Calculated properties

monoclinic Al3YN4 [Cm], hole self-trapping / r²SCAN / self-trapping energy EST 0.18 eV / level position above the VBM 0.62 eV / lattice distortion energy 0.44 eV
monoclinic In2Cu2Se3S [C2], hole self-trapping / r²SCAN (remark: no self-trapped carrier was found) / self-trapping energy EST 0.00 eV
orthorhombic CuErS2 [Pnma], self-localized electron / r²SCAN (remark: no self-trapped carrier was found) / self-trapping energy EST 0.00 eV
tetragonal ZnBeSi2As4 [I-4], self-localized electron / r²SCAN (remark: no self-trapped carrier was found) / self-trapping energy EST 0.00 eV
CsPrS2 [R-3m], self-trapped hole / r2SCAN+rVV10 / self-trapping energy EST 0.08 eV / level position above the VBM 0.45 eV / lattice distortion energy 0.37 eV
pyrite-type tin dioxide [Pa-3], self-localized electron / r²SCAN (remark: no self-trapped carrier was found) / self-trapping energy EST 0.00 eV
monoclinic Ca5SeS4 [C2/m], hole self-trapping / r²SCAN (remark: no self-trapped carrier was found) / self-trapping energy EST 0.00 eV
wurtzite-stannite HgCu2SiSe4, hole self-trapping / r²SCAN (remark: no self-trapped carrier was found) / self-trapping energy EST 0.00 eV
orthorhombic Ga2Ca5As6 [Pbam], self-localized electron / r²SCAN (remark: no self-trapped carrier was found) / self-trapping energy EST 0.00 eV
γ-dicalcium silicate [Pnma], hole self-trapping / r²SCAN / self-trapping energy EST 0.75 eV / level position above the VBM 2.14 eV / lattice distortion energy 1.39 eV / migration barrier 0.38 eV
monoclinic In2Sr2O5 [C2/m], self-localized electron / r²SCAN (remark: no self-trapped carrier was found) / self-trapping energy EST 0.00 eV
In2AsP [I-42d], self-trapped electron / r2SCAN+rVV10 (remark: no self-trapped carrier was found) / self-trapping energy EST 0.00 eV